First-principles data

Task: estimate the PBEsol result for SiGeO4 (P1) (P1 order with 50% unlike pairs) (remark: doubtful).
Answer: energy relative to the P21 order -14.84 meV/atom

Q: What does PBEsol give for GeSiN2O (Cc) (ordering with Cc symmetry, 43% of pairs unlike)?
A: The energy relative to the P21 order is 6.909 meV/atom.